Computed values

crystal, system, theory, remark, result
"amorphous multicomponent oxide with In, Ga and Zn cations in a mole ratio of 1:3:2", "O atom (bonded to 1 In and 2 Ga; 3.07 Å from the defect) at interstitial H (charge -1; as a hydroxyl; nearest metals Ga at 2.4 Å, In at 2.7 Å, In at 2.8 Å, Ga at 3.1 Å and Zn at 3.4 Å)", LAK on r2SCAN geometries, "such values missed their lab check; a learned potential made the glass; metals trap two of the electrons, and in HSE06 such forms are almost never as stable as charge +1", ¹⁷O C_Q 5.02 MHz
amorphous In-Ga-Zn oxide (In:Ga:Zn = 5:1:6), "O atom (bonded to 2 In, 1 Ga and 1 Zn; 3.48 Å from the defect) at an O vacancy (charge 0; the missing O was bonded to 2 In, 1 Ga and 1 Zn; nearest metals Ga at 1.6 Å, In at 1.8 Å, Zn at 2.3 Å, In at 2.7 Å and In at 3.5 Å)", LAK on r2SCAN geometries, such values missed their lab check; a learned potential made the glass, ¹⁷O C_Q 2.41 MHz
amorphous ternary oxide containing indium and gallium in a mole ratio of 3 to 1, "O atom (bonded to 2 In and 1 Ga at 1.84 to 2.15 Å) (the lower in coupling of 2 such), defect-free, quenched sample 3", LAK on r2SCAN geometries, such values missed their lab check; a learned potential made the glass, ¹⁷O C_Q 3.02 MHz
amorphous InGaZnO4, "O atom (bonded to 2 In, 1 Ga and 1 Zn at 1.84 to 2.30 Å), defect-free, quenched sample 2", DFT-r2SCAN, "such values missed their lab check; a learned potential made the glass; the sign means little, as η is near 1", ¹⁷O C_Q -3.06 MHz; electric-field-gradient (EFG) asymmetry η 0.93
amorphous ternary oxide containing indium and zinc in a mole ratio of 1 to 1, "O atom (bonded to 3 In and 1 Zn; 3.09 Å from the defect) at an O vacancy holding one H (charge +1; as H on metal; the missing O was bonded to 3 In and 1 Zn; nearest metals Zn at 2.0 Å, In at 2.2 Å, In at 2.2 Å, In at 2.7 Å and Zn at 3.3 Å)", DFT-r2SCAN, such values missed their lab check; a learned potential made the glass, ¹⁷O C_Q 3.57 MHz; electric-field-gradient (EFG) asymmetry η 0.63
amorphous In2O3, "O atom (bonded to 4 In at 2.12 to 2.28 Å), defect-free, quenched sample 4", LAK on r2SCAN geometries, such values missed their lab check; a learned potential made the glass, ¹⁷O C_Q -2.91 MHz
amorphous ternary oxide containing indium and zinc in a mole ratio of 1 to 3, "O atom (bonded to 2 In and 2 Zn at 2.01 to 2.15 Å), defect-free, quenched sample 4", LAK on r2SCAN geometries, such values missed their lab check; a learned potential made the glass, ¹⁷O C_Q -1.45 MHz
amorphous In-Ga-Zn oxide (In:Ga:Zn = 2:1:2), "O atom (bonded to 2 In, 1 Ga and 1 Zn; 3.74 Å from the defect) at an O vacancy holding two H (charge 0; as two H on metals; the missing O was bonded to 3 In and 1 Ga; nearest metals Ga at 1.9 Å, In at 2.3 Å, In at 2.6 Å, In at 2.6 Å and Ga at 3.3 Å)", LAK on r2SCAN geometries, such values missed their lab check; a learned potential made the glass, ¹⁷O C_Q 2.48 MHz